{"formula": "Ti4Sb3", "sg": "I-43d", "xc": "GGA-PBEsol", "N(E) within ~0.4 eV of E_F [states/eV per atom]": 0.908}
{"formula": "ordered Mg₀.₈₇₅Zn₀.₁₂₅", "sg": "P6̄m2", "xc": "GGA-PBE", "E_form [eV per atom]": 0.0}
{"formula": "C14 CaMg₂", "case": "neutral V_Mg (6-fold site), 36-atom host supercell, Mg-rich regime", "xc": "LDA", "remark": "doubtful: it includes the strain energy of another functional's geometry", "formation energy [eV]": 1.1}
{"formula": "Zr₃Se₂S₄", "case": "ultrathin sheet", "xc": "GGA-PBE", "remark": "doubtful: it includes the strain energy of another functional's geometry", "mixing enthalpy ΔH_mix with respect to ZrSe₂ and ZrS₂ in the same 2D structure [meV per atom]": -1.208}
{"formula": "ordered Cd₀.₅Zn₀.₅O", "sg": "P3m1", "xc": "GGA-PBEsol", "cell volume per atom [Å^3/atom]": 14}
{"formula": "TaVO₅", "sg": "Pmn2₁", "case": "(100) surface plane, 3.8 Å slab", "xc": "HSEsol", "calculated bandgap energy [eV]": 3.7}
{"formula": "Co₂PdNi", "sg": "Pmmm", "case": "(110) surface plane, 4.2 Å slab", "xc": "GGA-PBE", "remark": "doubtful: it includes the strain energy of another functional's geometry", "surface formation energy [J m⁻²]": 1.9}
{"formula": "ScCl₃", "sg": "R3̄", "case": "ultrathin sheet, layer count 1", "xc": "r2SCAN+D3(BJ)", "calculated bandgap energy [eV]": 4.4}
{"formula": "ordered Hg₀.₅Zn₀.₅S₀.₅Se₀.₅", "sg": "P3m1", "case": "(112̄0) surface plane, 4.0 Å slab", "xc": "GGA-PBEsol", "E_vac − E_VBM [eV]": 5.9}
{"formula": "PtSnMoSe₆", "sg": "R3", "xc": "r2SCAN+rVV10", "calculated bandgap energy [eV]": 0.0}
{"formula": "ordered Si₀.₅Ge₀.₅O₂", "sg": "Cmmm", "case": "neutral V_Ge, 24-atom supercell, elemental reference states", "xc": "SevenNet-0 (machine-learned potential)", "formation energy [eV]": 10.9}
{"formula": "ordered In₀.₂₅Ga₀.₇₅Se", "sg": "P3m1", "case": "Bi_Se (site 3 of 4), 1 out of 16", "xc": "HSE", "calculated largest E_g near the Fermi energy [eV]": 0.831, "calculated HOMO-LUMO energy gap ΔE_HL [eV]": 0.000}